DFT results

Task: estimate the PBE result for a (11-20)-oriented surface of Al2AsSb (#156) (4.2 Å thin film).
Answer: specific surface energy 0.4 J/m^2